Formula	Symmetry	System	Functional	Remark	Result
(010)-oriented SnCuPd4 surface	C2/m	17.2 Å slab	SOGGA	-	work function 4.52 eV
Zn6MgSe5Te2	R3m	Zn-site Au (site 2 of 6), 1 of 18 replaced	MACE-MPA-0 (machine-learned potential)	-	substitution energy 1.20 eV
MoWS2Se2	-	S-site Cl (next to 2 Mo and 1 W) in a sheet, 1 of 12 replaced	hybrid DFT (HSE06)	-	calculated widest gap near the Fermi level 1.823 eV; calculated gap between filled and empty levels 0.000 eV
β-HgS	F-43m	Hg-site Ni, 1 of 16 replaced	DFT (r2SCAN)	doubtful: the run may have ended in a false, metastable or unconverged electronic or spin state	net spin moment of the cell 2.074 μB